We ran HSE on Pb2SnCdSe4 [Pm] (on the lattice of Pb2SnZnSe4) and found that its theoretical min. direct gap is 2.010 eV.